Calculated properties

formula & space group & case & functional & remark & result \\
\hline
Co$_{2}$PdPt$_{5}$ & I4/mmm, tetragonal & ε_[001] = +1.2%, uniaxial & r²SCAN+rVV10 & - & density of states within about 0.2 eV of the Fermi level 0.774 states/eV per atom; spin polarisation near the Fermi level -20.26 %; largest spin moment on one atom 2.270 μB; uniaxial stress, positive in tension 2.441 GPa \\
BaMg$_{2}$Au & Cmcm, orthorhombic & - & r2SCAN & doubtful & density of states within about 0.2 eV of the Fermi level 0.520 states/eV per atom \\
TiIrGeSi & Cmmm, orthorhombic & with the lattice vectors of RuIrGeSi & r²SCAN+SOC & - & density of states within about 0.2 eV of the Fermi level 0.641 states/eV per atom \\
Sc$_{4}$Zr & I4/m, tetragonal & - & rev-vdW-DF2 & - & density of states within about 0.2 eV of the Fermi level 1.419 states/eV per atom \\
TiNbAu & P4/nmm, tetragonal & ε_[100] = +0.8%, uniaxial & PBEsol & - & density of states within about 0.2 eV of the Fermi level 0.907 states/eV per atom; energy relative to the unstrained cell 0.370 meV/atom; uniaxial stress, positive in tension 1.002 GPa \\
SrAu$_{2}$Ga & R-3m, rhombohedral & - & mBEEF & - & density of states within about 0.2 eV of the Fermi level 0.371 states/eV per atom; mean Fermi velocity 8.794 10⁵ m/s \\
CoPdNi$_{4}$ & Cmmm, orthorhombic & under biaxial strain of +1.5% in the (001) plane & PBEsol & - & density of states within about 0.2 eV of the Fermi level 1.391 states/eV per atom; spin polarisation near the Fermi level -79.03 %; largest spin moment on one atom 1.870 μB; energy relative to the unstrained cell 4.200 meV/atom; mean in-plane stress, positive in tension 3.822 GPa \\
Pd$_{3}$Si$_{2}$ & R-3m, rhombohedral & +2.4% biaxial strain parallel to (0001), zero out-of-plane strain & HSE06 & - & density of states within about 0.2 eV of the Fermi level 0.309 states/eV per atom; energy relative to the unstrained cell 14.68 meV/atom; mean in-plane stress, positive in tension 6.445 GPa \\
CsCl-type iron monosilicide & - & - & MVS & - & density of states within about 0.2 eV of the Fermi level 0.401 states/eV per atom; mean Fermi velocity 1.777 10⁵ m/s \\
LaRu$_{2}$Ge$_{2}$ & I4/mmm, tetragonal & with the lattice vectors of LaCo$_{2}$Ge$_{2}$ & r²SCAN+SOC & - & density of states within about 0.2 eV of the Fermi level 0.549 states/eV per atom \\
TiRh$_{3}$ & Pm-3m, cubic & +3% axial strain along [111] at fixed cross-section & PBEsol & - & density of states within about 0.2 eV of the Fermi level 0.956 states/eV per atom; mean Fermi velocity 3.927 10⁵ m/s; energy relative to the unstrained cell 18.43 meV/atom; uniaxial stress, positive in tension 13.68 GPa \\
TaTiNb4Si4 & P4/m & +1% biaxial strain in the (001) plane, other dimensions held & HSE06 & - & density of states within about 0.2 eV of the Fermi level 0.407 states/eV per atom; energy relative to the unstrained cell 4.970 meV/atom; mean in-plane stress, positive in tension 4.922 GPa \\